Calculated properties

Calculations on the (V_{In} + V_{O}) complex in bixbyite indium oxide (charge 0, spin 1/2, on the In site with 6 O at a mean 2.19 Å, about C1 symmetry, nucleus: In with 6 O at 2.11 to 2.22 Å, 4.66 Å from the atom with the most spin) with DD-PBE0 on HSE06 geometries (remark: this charge is never the stable one) yield a CQ(¹¹⁵In) of 186 MHz and a net spin within the atom's Voronoi cell of 0.000 electrons.